Simulation summary

With MACE-MPA-0 (machine-learned potential), we obtain for the Ni_Zn defect in cubic ZnIn7 [Fm-3m, no. 225] (1 in 4) a substitution energy of 0.8 eV. Calculations on a (11-20) slab of hexagonal AuCuGa2O4 [P-6m2, no. 187] (6.0 Å film) with r2SCAN+D4 yield an ionization potential (IP) of 4.9 eV.